acid-hydrolytic rupture of the Si–N linkage of Si(NH2)2F-NH2 (a molecular model of silicon nitride) by H3O⁺ in aqueous media, 3 additional explicit water molecules, 1 M etchant, associative mechanism
functional: ωB97M-V/C-PCM//B3LYP-D4
remark: this method missed its lab check; the vibrations don't confirm a saddle
free energy ΔG at 25 °C of transition state 4 (formation of the Si-O bond) relative to the free reactants: -42.2 kJ/mol

H3PO4-aided reaction of Si(NH2)2F-N(SiH3)2 (SiN cluster model) with liquid water to break the Si-N bond, 3 additional explicit water molecules, 1 M etchant, associative mechanism
functional: PBE0-D3(BJ)/SMD//B3LYP-D4
remark: this method missed its lab check
free energy ΔG at 25 °C of transition state 4 (formation of the Si-O bond) relative to the free reactants: -26.5 kJ/mol
G_rel of the 4th intermediate (adduct, 25 °C, separated reactants as reference): -43.9 kJ/mol
ΔG for forming the fifth intermediate, an adduct, from the separate reactants at 25 °C: -50.7 kJ/mol
Gibbs energy of the sixth transition state relative to the separated reactants (H transfer, 25 °C): -26.7 kJ/mol
INT6 adduct free energy at 25 °C referenced to infinitely separated reactants: -44.6 kJ/mol
Gibbs energy of the seventh transition state relative to the separated reactants (Si-N breaks, 25 °C): -26.9 kJ/mol

cleavage of the Si–N bond of the silicon nitride cluster model SiF3-NHSiH3 by NH3 in aqueous solution, 3 additional explicit water molecules, 1 M etchant, associative mechanism
functional: LC-ωPBE-D3(BJ)/SMD//B3LYP-D4
remark: this method missed its lab check
G_rel of the 4th TS (Si–N bond-breaking step, 25 °C, separated reactants as reference): -6.5 kJ/mol
Gibbs free energy change from the separated reactants to the product complex at 25 °C: -34.1 kJ/mol

breaking of the In–As bond in the InAs model compound In(OH)2(H2O)-AsH2 by ethanoic acid under aqueous conditions, 3 extra explicit H2O, [etchant] = 1 M, incoming ligand coordinates to the metal first
functional: ωB97M-V/C-PCM//B3LYP-D4
remark: this method missed its lab check; the vibrations don't confirm a saddle; includes the metal's uptake of water; the metal may hold too few waters
G_rel of the 4th TS (In–As bond-breaking step, 25 °C, separated reactants as reference): 14.6 kJ/mol

the aqueous cleavage of the Si-O bond of SiF3-OB(OH)2 (a cluster model of borosilicate glass) by HF2⁻, 3 further explicit waters, etchant at 1 mol/L, associative path
functional: r2SCAN-D4/SMD//B3LYP-D4
remark: this method missed its lab check
ΔG(TS4) vs. separated reactants (Si-O breaks, H transfer, 25 °C): -22.3 kJ/mol
Gibbs free energy change from the separated reactants to the product complex at 25 °C: -67.2 kJ/mol

the aqueous cleavage of the Si-N bond of Si(OH)3-NH2 (a cluster model of silicon nitride) by OH⁻, 4 further explicit waters, etchant at 1 mol/L, associative path
functional: r2SCAN-D4/SMD//B3LYP-D4
remark: this method missed its lab check
G_rel of the 4th TS (Si–N bond-breaking step, 25 °C, separated reactants as reference): -12.3 kJ/mol
Gibbs free energy change from the separated reactants to the product complex at 25 °C: -59.8 kJ/mol

aqueous Ge-Sn oxidation by CH3CO3H (GeSn cluster model: GeF3-SnH3), 3 additional explicit water molecules, 1 M etchant, stepwise oxidation
functional: PBE0-D3(BJ)/SMD//B3LYP-D4
remark: this method missed its lab check
Gibbs energy of the fourth transition state relative to the separated reactants (Sn-O forms and Sn-O breaks, 25 °C): 37.6 kJ/mol
Gibbs energy of the fourth intermediate relative to the separated reactants (with the bond broken and nothing in its place, 25 °C): 35.8 kJ/mol
Gibbs energy of the fifth transition state relative to the separated reactants (Ge-O forms and O-O breaks, 25 °C): 83.0 kJ/mol
Gibbs free energy change from the separated reactants to the product complex at 25 °C: -349.9 kJ/mol

Ta-O scission by HO2⁻(aq) (no O-O scission in the anion, Ta2O5 modeled as the cluster TaO(OH)2-OTaO(OH)2), 3 extra explicit H2O, [etchant] = 1 M, incoming ligand coordinates to the metal first
functional: ωB97M-V/C-PCM//B3LYP-D4
remark: this method missed its lab check; no saddle was found, so a constrained structure stands in for it; in ωB97M-V/SMD it lies below a neighboring minimum, so is no barrier from that side; includes the metal's uptake of water; the metal may hold too few waters; forms with a further bridge, which can be much lower, were left out
G_rel of the 4th TS (Ta–O bond-breaking step, 25 °C, separated reactants as reference): -127.9 kJ/mol

acid-hydrolytic rupture of the Si–N linkage of Si(NH2)2F-NHSiH3 (a molecular model of silicon nitride) by H3O⁺ in aqueous media, 3 additional explicit water molecules, 1 M etchant, associative mechanism
functional: ωB97M-V/SMD//B3LYP-D4
remark: this method missed its lab check
free energy ΔG at 25 °C of transition state 4 (formation of the Si-O bond) relative to the free reactants: -39.3 kJ/mol
G_rel of the 4th intermediate (adduct, 25 °C, separated reactants as reference): -51.8 kJ/mol
ΔG‡ of TS5 measured from the separated reactants (3 H transfers, 25 °C): -28.2 kJ/mol
ΔG for forming the fifth intermediate, an adduct, from the separate reactants at 25 °C: -94.0 kJ/mol
G_rel of the 6th TS (Si–N bond scission, T = 25 °C, zero at separated reactants): -70.0 kJ/mol
Gibbs free energy change from the separated reactants to the product complex at 25 °C: -98.8 kJ/mol

acid-hydrolytic rupture of the Si–N linkage of Si(NH2)F2-N(SiH3)2 (a molecular model of silicon nitride) by H3O⁺ in aqueous media, 3 additional explicit water molecules, 1 M etchant, associative mechanism
functional: LC-ωPBE-D3(BJ)/SMD//B3LYP-D4
remark: this method missed its lab check
G_rel of the 4th TS (Si–N bond-breaking step, 25 °C, separated reactants as reference): 22.3 kJ/mol
Gibbs free energy change from the separated reactants to the product complex at 25 °C: -48.7 kJ/mol

aqueous-phase scission of the titanium–oxygen bond in Ti(OH)2F-OTi(OH)3 (a molecular model for TiO2) by H2O2 (whose oxygen–oxygen bond stays intact), 3 extra explicit H2O, [etchant] = 1 M, incoming ligand coordinates to the metal first
functional: ωB97M-V/SMD//B3LYP-D4
remark: this method missed its lab check; includes the metal's uptake of water; the metal may hold too few waters; forms with a further bridge, which can be much lower, were left out
free energy of the H-transfer transition state TS4 relative to the isolated reactants at 25 °C: -5.2 kJ/mol
Gibbs energy of the fourth intermediate relative to the separated reactants (with the bond whole and a new group other than water on the metal, 25 °C): -38.2 kJ/mol
Gibbs free energy of the fifth transition state (Ti–O bond cleavage) relative to the separated reactants at 25 °C: -10.3 kJ/mol
Gibbs free energy change from the separated reactants to the product complex at 25 °C: -14.6 kJ/mol

aqueous cleavage of the Si-O bond of Si(OSi(OH)3)2F-OSi(OH)3 (a cluster model of SiO2) by water, extra explicit H2O: 3, medium: pure water, mechanism: associative
functional: PBE0-D3(BJ)/SMD//B3LYP-D4
remark: this method missed its lab check
G_rel of the 4th TS (Si–O bond-breaking step, 25 °C, separated reactants as reference): 54.9 kJ/mol
Gibbs free energy change from the separated reactants to the product complex at 25 °C: 10.8 kJ/mol

the aqueous cleavage of the Si-H bond of Si(GeH3)F2-H (a cluster model of SiGe) by F⁻, 3 further explicit waters, etchant at 1 mol/L, associative path
functional: ωB97M-V/C-PCM//B3LYP-D4
remark: this method missed its lab check
Gibbs energy of the fourth transition state relative to the separated reactants (Si-H breaks and 3 H transfers, 25 °C): 61.0 kJ/mol
Gibbs free energy change from the separated reactants to the product complex at 25 °C: -116.7 kJ/mol

reaction Si(OH)3-OSn(OH)3 + HF2⁻ (aqueous Si–O cleavage, Sn silicate cluster model), 3 additional explicit water molecules, 1 M etchant, associative mechanism
functional: r2SCAN-D4/SMD//B3LYP-D4
remark: this method missed its lab check; includes the metal's uptake of water; the metal may hold too few waters; forms with a further bridge, which can be much lower, were left out
ΔG(TS4) vs. separated reactants (Si-O breaks, H transfer, 25 °C): -35.4 kJ/mol
Gibbs free energy change from the separated reactants to the product complex at 25 °C: -71.5 kJ/mol

hydrolysis of the Si–N bond in the silicon nitride cluster model Si(NH2)3-NHSiH3 by water in aqueous solution, extra explicit H2O: 3, medium: pure water, mechanism: associative
functional: ωB97M-V/SMD//B3LYP-D4
remark: this method missed its lab check
G_rel of the 4th TS (Si–N bond-breaking step, 25 °C, separated reactants as reference): 23.5 kJ/mol
Gibbs free energy change from the separated reactants to the product complex at 25 °C: -40.2 kJ/mol

the aqueous cleavage of the Si-O bond of SiF3-OSi(OH)3 (a cluster model of SiO2) by H3PO4, 3 further explicit waters, etchant at 1 mol/L, associative path
functional: ωB97M-V/C-PCM//B3LYP-D4
remark: this method missed its lab check
free energy of the H-transfer transition state TS4 relative to the isolated reactants at 25 °C: 42.6 kJ/mol
G_rel of the 4th intermediate (adduct, 25 °C, separated reactants as reference): 43.4 kJ/mol
Gibbs free energy of the fifth transition state (Si–O bond cleavage) relative to the separated reactants at 25 °C: 48.8 kJ/mol
Gibbs free energy change from the separated reactants to the product complex at 25 °C: 16.2 kJ/mol

OH⁻ attack with Si–N bond breaking at the Si(NH2)2-NH site of a Si(NH2)2NH(SiH2NH)2 ring cluster representing silicon nitride in aqueous medium, 3 additional explicit water molecules, 1 M etchant, associative mechanism
functional: ωB97M-V/SMD//B3LYP-D4
remark: this method missed its lab check
Gibbs energy of the fourth transition state relative to the separated reactants (Si-N breaks and 2 H transfers, 25 °C): 69.3 kJ/mol
Gibbs free energy change from the separated reactants to the product complex at 25 °C: -29.7 kJ/mol

NH3 attack on a SiF3-OSiH3 cluster representing SiO2 with Si–O bond rupture in aqueous medium, 3 additional explicit water molecules, 1 M etchant, associative mechanism
functional: LC-ωPBE-D3(BJ)/SMD//B3LYP-D4
remark: this method missed its lab check
G_rel of the 4th TS (Si–O bond-breaking step, 25 °C, separated reactants as reference): 21.5 kJ/mol
Gibbs free energy change from the separated reactants to the product complex at 25 °C: -1.6 kJ/mol

H2SO4-aided reaction of Si(NH2)3-N(SiH3)2 (SiN cluster model) with liquid water to break the Si-N bond, 1 M pre-complexed etchant, +3 explicit H2O, associative route
functional: ωB97M-V/SMD//B3LYP-D4
remark: this method missed its lab check
G_rel of the 4th TS (Si–N bond-breaking step, 25 °C, separated reactants as reference): -34.1 kJ/mol
Gibbs free energy change from the separated reactants to the product complex at 25 °C: -129.8 kJ/mol

Si–O bond cleavage in Si(OH)3-OGa(OH)2(H2O) (gallium silicate cluster model) by HF with H3O⁺ in aqueous solution, 1 M pre-complexed etchant, +3 explicit H2O, associative route
functional: LC-ωPBE-D3(BJ)/SMD//B3LYP-D4
remark: this method missed its lab check; in ωB97M-V/SMD it lies below a neighboring minimum, so is no barrier from that side; includes the metal's uptake of water; the metal may hold too few waters; forms with a further bridge, which can be much lower, were left out
free energy of the H-transfer transition state TS4 relative to the isolated reactants at 25 °C: 0.0 kJ/mol

Si–O bond-breaking reaction of water with Si(OH)F2-OSiH3 (a cluster mimicking SiO2) promoted by H2PO4⁻(aq), 3 additional explicit water molecules, 1 M etchant, associative mechanism
functional: ωB97M-V/C-PCM//B3LYP-D4
remark: this method missed its lab check
G_rel of the 4th TS (Si–O bond-breaking step, 25 °C, separated reactants as reference): 33.4 kJ/mol
Gibbs free energy change from the separated reactants to the product complex at 25 °C: 2.0 kJ/mol

F⁻ attack on a GeF3-SnH3 cluster representing GeSn with Ge–Sn bond rupture in aqueous medium, 3 additional explicit water molecules, 1 M etchant, associative mechanism
functional: LC-ωPBE-D3(BJ)/SMD//B3LYP-D4
remark: this method missed its lab check
free energy ΔG at 25 °C of transition state 4 (formation of the Ge-O bond) relative to the free reactants: 131.4 kJ/mol
Gibbs energy of the fourth intermediate relative to the separated reactants (with the bond broken and a new group on the center, 25 °C): 97.7 kJ/mol
ΔG‡ of TS5 measured from the separated reactants (2 H transfers, 25 °C): 110.7 kJ/mol
Gibbs free energy change from the separated reactants to the product complex at 25 °C: 2.3 kJ/mol

aqueous cleavage of the Hf-N bond of Hf(NH2)3-NHHf(NH2)3 (a cluster model of a nitrogen-rich nitride of Hf) by HF2⁻, 3 extra explicit H2O, [etchant] = 1 M, incoming ligand coordinates to the metal first
functional: r2SCAN-D4/SMD//B3LYP-D4
remark: this method missed its lab check; includes the metal's uptake of water; the metal may hold too few waters; forms with a further bridge, which can be much lower, were left out
G_rel of the 4th TS (Hf–N bond-breaking step, 25 °C, separated reactants as reference): -384.7 kJ/mol
Gibbs free energy change from the separated reactants to the product complex at 25 °C: -429.4 kJ/mol

aqueous cleavage of the Si-O bond of SiF3-OSO2OH (a cluster model of SiO2 in sulfuric acid) by F⁻, 3 additional explicit water molecules, 1 M etchant, associative mechanism
functional: r2SCAN-D4/SMD//B3LYP-D4
remark: this method missed its lab check
G_rel of the 4th TS (Si–O bond-breaking step, 25 °C, separated reactants as reference): -113.3 kJ/mol
Gibbs free energy change from the separated reactants to the product complex at 25 °C: -143.5 kJ/mol

F⁻ attack on a Ge(SiH3)F2-SiH3 cluster representing SiGe with Ge–Si bond rupture in aqueous medium, 3 additional explicit water molecules, 1 M etchant, associative mechanism
functional: PBE0-D3(BJ)/SMD//B3LYP-D4
remark: this method missed its lab check; in ωB97M-V/SMD it lies below a neighboring minimum, so is no barrier from that side
free energy of the H-transfer transition state TS4 relative to the isolated reactants at 25 °C: 126.5 kJ/mol

the aqueous cleavage of the Si-O bond of SiF3-OSiH3 (a cluster model of SiO2) by F⁻, 3 further explicit waters, etchant at 1 mol/L, associative path
functional: ωB97M-V/SMD//B3LYP-D4
remark: this method missed its lab check
G_rel of the 4th TS (Si–O bond-breaking step, 25 °C, separated reactants as reference): -4.2 kJ/mol
Gibbs free energy change from the separated reactants to the product complex at 25 °C: -23.9 kJ/mol

H3PO4-aided reaction of Si(NH2)3-NHSi(OH)3 (SiN cluster model) with liquid water to break the Si-N bond, 3 additional explicit water molecules, 1 M etchant, associative mechanism
functional: ωB97M-V/C-PCM//B3LYP-D4
remark: this method missed its lab check
free energy ΔG at 25 °C of transition state 4 (formation of the Si-O bond) relative to the free reactants: -19.3 kJ/mol
G_rel of the 4th intermediate (adduct, 25 °C, separated reactants as reference): -52.9 kJ/mol
ΔG‡ of TS5 measured from the separated reactants (2 H transfers, 25 °C): -42.5 kJ/mol
ΔG for forming the fifth intermediate, an adduct, from the separate reactants at 25 °C: -94.9 kJ/mol
G_rel of the 6th TS (Si–O bond scission, T = 25 °C, zero at separated reactants): -16.8 kJ/mol
INT6 adduct free energy at 25 °C referenced to infinitely separated reactants: -50.3 kJ/mol

HF attack on a SiF3-OSi(OH)F2 cluster representing SiO2 with Si–O bond rupture in aqueous medium, 3 additional explicit water molecules, 1 M etchant, associative mechanism
functional: r2SCAN-D4/SMD//B3LYP-D4
remark: this method missed its lab check
ΔG(TS4) vs. separated reactants (Si-O breaks, H transfer, 25 °C): 0.9 kJ/mol
Gibbs free energy change from the separated reactants to the product complex at 25 °C: -0.5 kJ/mol

the aqueous cleavage of the Si-N bond of Si(OH)3-NHCH3 (a cluster model of SiCN) by OH⁻, 3 further explicit waters, etchant at 1 mol/L, associative path
functional: LC-ωPBE-D3(BJ)/SMD//B3LYP-D4
remark: this method missed its lab check
G_rel of the 4th TS (Si–N bond-breaking step, 25 °C, separated reactants as reference): -4.2 kJ/mol
Gibbs free energy change from the separated reactants to the product complex at 25 °C: -51.8 kJ/mol